DFT results

LDA predicts that cubic CdKF3 [Pm-3m] has a theoretical energy gap of 2.81 eV.
PBEsol predicts that low quartz (SiO2) (ε_biax = -1.2% in the (0001) plane) has a theoretical energy gap of 5.81 eV. Experiment gives unstrained SiO2 (quartz, P3121) a band gap of 9.0 eV (approximate).